crystal & case & method & remark & result \\
\hline
pair of neutral I and Ir atoms in vacuum & lowest potential curve found, separated-atom asymptote set to zero & scalar-relativistic Hartree-Fock & not checked against measurements & interatomic potential energy U(r) at r = 0.9 Å 523.5 eV; interatomic potential energy U(r) at r = 1 Å 333.5 eV; interatomic potential energy U(r) at r = 1.1 Å 215.5 eV \\
pair of neutral Zr and Ta atoms in vacuum & lowest potential curve found, separated-atom asymptote set to zero & scalar-relativistic PBE0 & not checked against measurements & interatomic potential energy U(r) at r = 0.8 Å 589.2 eV; interatomic potential energy U(r) at r = 0.9 Å 355.8 eV; interatomic potential energy U(r) at r = 1 Å 216.5 eV \\
pair of neutral Sc and Hg atoms in vacuum & lowest potential curve found, separated-atom asymptote set to zero & scalar-relativistic r2SCAN & not checked against measurements & interatomic potential energy U(r) at r = 0.3 Å 9496.4 eV; interatomic potential energy U(r) at r = 0.35 Å 6374.1 eV; interatomic potential energy U(r) at r = 0.4 Å 4383.9 eV; interatomic potential energy U(r) at r = 0.45 Å 3095.3 eV; interatomic potential energy U(r) at r = 0.5 Å 2249.4 eV; interatomic potential energy U(r) at r = 0.6 Å 1264.2 eV \\
an isolated pair of neutral Sc and Xe atoms & lowest electronic state found, relative to the separate atoms & scalar-relativistic r2SCAN & not checked against measurements & interatomic potential energy U(r) at r = 1.2 Å 90.56 eV; interatomic potential energy U(r) at r = 1.3 Å 64.27 eV; interatomic potential energy U(r) at r = 1.4 Å 45.91 eV; interatomic potential energy U(r) at r = 1.5 Å 32.81 eV; interatomic potential energy U(r) at r = 1.6 Å 23.35 eV; interatomic potential energy U(r) at r = 1.8 Å 11.89 eV \\